Simulation summary

PBEsol predicts that the Si adatom on Si-terminated A15 Mo3Si(110) (ideal cut, lowest-energy termination) (remark: not checked against measurements) has a ΔE_f^eff vs. stoichiometric bulk at 300 °C of 0.41 eV.
r2SCAN predicts that the Al monovacancy on the Al termination of CsCl-type RhAl(210) (ideal cut, lowest-energy termination) (remark: not checked against measurements) has a ΔE_f^eff vs. stoichiometric bulk at 300 °C of 0.47 eV.
r2SCAN gives Al on Zr's site paired with one Zr vacancy in Al3Zr (space group Pm-3m) (remark: this method missed its lab check on diffusion in compounds) a defect formation energy (effective), E_f^eff, for the on-stoichiometry crystal at 300 °C of 2.40 eV.
r2SCAN predicts that the Al₃Hf(001) surface Al vacancy (D022, Al-terminated) (top atoms shifted to the lowest form found in the cut's own cell) (remark: not checked against measurements) has a ΔE_f^eff vs. stoichiometric bulk at 300 °C of 0.19 eV.